PBEsol+DMFT predicts that hexagonal NiMn₄C₂As (P6̄m2) ((112̄0) plane strained biaxially by +0.8%) has a largest lasting moment of a d shell in the paramagnet of 1.942 μB and a largest instantaneous moment of a d shell of 2.594 μB.